evGW@r²SCAN gives Ca2SiSe4 in Cmmm, no. 65 an absorption edge at α = 10 μm⁻¹ of 3.548 eV, a reflectance R at λ = 589 nm of 18.36 %, an index of refraction at 589 nm of 2.498, an extinction coefficient k at 589 nm of 0.058, an index of refraction at 193 nm of 3.166 and an extinction coefficient k at 193 nm of 1.486. DFT-LDA predicts that tetragonal BiOBr in P4/nmm, no. 129 (-4.5% biaxial strain in the (001) plane) has a median ħω of optical transitions of 5.573 eV. r²SCAN predicts that WAs2 in Cmc2_1, no. 36 (-1.5% uniaxial strain along [001]) has an a of 3.318 Å, a unit cell dimension b of 11.76 Å, a c-axis lattice parameter of 5.227 Å, a density of 10.86 g/cm3, a mean nearest-neighbour distance of 2.457 Å and a minimum first-shell coordination distance d_min of As of 2.389 Å. GGA-PBEsol predicts that Sn3Pb5O8 in I4mm, no. 107 (remark: doubtful) has an absorption edge at α = 10 μm⁻¹ of 2.558 eV. DFT-LDA gives Ni7Sn in P-6m2, no. 187 (on the lattice of Ni7Ge) a near-Fermi-level density of states (DOS, window half-width ≈ 0.2 eV) of 1.561 states/eV per atom, an electron spin polarization in an energy window around EF of -40.82 % and a largest local magnetic moment (spin contribution) of 0.331 μ_B. SevenNet-l3i5 (machine-learned potential) gives Fe2Si in P-3m1 (+0.8% uniaxial strain along [0001]) an average volume per atom of 10.8 Å³ per atom. AM05+U predicts that ordered CaZr0.5Ti0.5O3 in P4/mmm, no. 123 (remark: doubtful) has a me* of 0.72 m_e. HSE12s predicts that MoNbV2C3 in R3m, no. 160 has a near-Fermi-level density of states (DOS, window half-width ≈ 0.2 eV) of 0.410 states/eV per atom.